Calculated properties

Within r2SCAN+rVV10, MgCp2 adsorbed on fluorinated rutile TiO2(110), with 5.2 terminal F and 5.2 bridging F per nm² (molecular adsorption, coverage 0.87 nm⁻²) (remark: partly dissociated, with a bond stretched by over 18%; the gap nearly closes, so it's sensitive to the cell and method; the surface is metastable, as it has a lower form) is found to have a shortest adsorbate–surface Mg–F distance of 1.96 angstrom, a largest change in Mg-C bond length on adsorption of 1.527 angstrom and a largest change in C-C bond length on adsorption of -0.052 angstrom.